Calculated properties

Compound; Space group; Case; Method; Remark; Result; measured
tetragonal Nb2CN; P4/mmm, No. 123; (001) in-plane biaxial strain of +0.5%; DFT-r2SCAN; -; strain perpendicular to the (001) plane -0.257 %; -
orthorhombic SnSi3; Fmm2, No. 42; +1% [001] uniaxial strain; DFT (LDA); -; lowest optical phonon frequency at Γ (imaginary shown as negative) 98.75 1/cm; -
tetragonal Sn2ScKO6; P4/mmm, No. 123; -; DFT-PBEsol; -; volume 12.7 A^3/atom; -
orthorhombic AlIn2P2Sb; Imm2, No. 44; -1% [001] uniaxial strain; DFT-PBEsol; -; volume 26.4 A^3/atom; -
monoclinic hafnium titanate; P21, No. 4; +1% [100] uniaxial strain; DFT-PBEsol; doubtful; hole eff. mass (directional harmonic avg.) 2.578 mₑ; -
tetragonal Mn2YGe2C; P4/mmm, No. 123; AFM, alternating (110) planes; DFT-r2SCAN; -; calculated energy gap 0.00 eV; -
rhombohedral VTi4CN4; R3m, No. 160; -; GFN1-xTB (tight binding); -; "elastic stiffness constant C44 108.7 GPa; Poisson's ratio (Voigt–Reuss–Hill average) 0.303; longitudinal sound velocity v_l (polycrystalline) 8.080 km/s; isotropic aggregate V_S 4.298 km/s; Debye temperature derived from elastic moduli 692.9 K"; -
B3 aluminum antimonide; -; -; DFT-PBE; doubtful; electron band mass 0.17 mₑ; electron mass 0.39 m_e (300 K)
rhombohedral AgCo; R-3m, No. 166; -; DFT-PBEsol; -; "density of states at the Fermi level 1.106 states/eV per atom; avg. Fermi velocity v_F 3.470 10⁵ m/s; electron spin polarization in an energy window around E_F -74.44 %; maximum site-projected spin moment 1.904 μ_B"; -
orthorhombic SiGe9; Imm2, No. 44; -; DFT-PBE; -; E_f 0.01 eV atom⁻¹; -
Pt4Pd; R-3m; -; DFT-PBE; -; "a 2.797 Å; lattice constant c 34.38 Å; density 18.97 g/cm³; nearest-neighbor distance averaged over all atoms 2.792 Å; shortest Pd–neighbor distance in the first coordination shell 2.789 Å; maximum first-shell bond length around palladium 2.797 Å"; -
wurtzite gallium nitride; -; (0001) biaxial strain, ε_∥ = +1.5%, ε_⊥ = 0; r2SCAN+D3(BJ)-ATM; -; calculated E_g (direct) 2.183 eV; unstrained GaN (P63mc): band gap 3.36 eV (300 K, direct)
trigonal Mn3Li2SbO8; P31c, No. 159; -; PBE+U; -; "a 6.013 Å; lattice constant c 9.787 Å"; -
SnGeSSe; Pm; -1% biaxial strain in the (001) plane; rev-vdW-DF2; -; calculated energy gap 0.64 eV; -
monoclinic Mo4S3Se4Te; Cm, No. 8; +1.6% [010] uniaxial strain, lateral dimensions fixed; PBE+D3(BJ); doubtful; electron band mass 0.66 mₑ; -
orthorhombic Zn4S2SeTe; Pmm2, No. 25; (010) biaxial strain, ε_∥ = -3%, ε_⊥ = 0; HSE06@PBE; -; calculated energy gap 2.22 eV; -
monoclinic SnSi2O6; C2, No. 5; (001) in-plane biaxial strain of -2.4%; DFT-PBE; -; "a 9.131 Å; unit-cell edge length b 4.841 Å; lattice constant c 5.823 Å; density 3.495 g/cm³; nearest-neighbor distance averaged over all atoms 1.675 Å; shortest O–neighbor distance in the first coordination shell 1.637 Å"; -
MgY2Ge2; P4/mbm; -1.5% biaxial strain in the (100) plane; DFT-PBEsol; -; volume 21.3 A^3/atom; -
gallium(II) sulfide; -; atomically thin sheet, uniaxially strained in-plane by +1%, normal to a shortest lattice vector, remaining dimensions unchanged; RPBE; -; "total energy per atom referenced to zero strain 0.668 meV per atom; uniaxial stress (tension positive) 0.699 N/m"; -
AgMgGa2Ge2; P3m1; -; DFT-PBEsol; doubtful: the k-mesh, or the interpolation on it, may be too coarse; "density 6.115 g/cm³; nearest-neighbor distance averaged over all atoms 2.694 Å; a 4.352 Å; lattice constant c 6.903 Å; mean bond length between the Ag site and its 14 nearest neighbours 3.107 Å"; -
Pb2BiTaO6; R-3; -2% uniaxial strain along [11-20]; DFT-PBE; -; calculated energy gap 1.93 eV; -
BiSbTe3; -; sheet, +3% biaxial strain in its plane; DFT-PBEsol; -; "total energy per atom referenced to zero strain 12.03 meV per atom; avg. in-plane σ_2D (tension > 0) 2.004 N/m"; -
orthorhombic NbTaO5; Pmc21, No. 26; -; DFT-PBE; -; hole eff. mass (directional harmonic avg.) 1.749 mₑ; -
KInTe2; I4/mcm; -; DFT-PBEsol; doubtful; low-frequency dielectric constant 12.2; -